Calculated properties

PBEsol gives the bcc W Σ3 (111)[1-10] symmetric tilt GB with Mo at the boundary (with 1.44 solute atoms per square nanometre) (remark: the same calculation in r2SCAN missed its lab check) an energy change on moving the solute from its most stable bulk W site to the most stable segregation site (negative if bound) of -0.11 eV.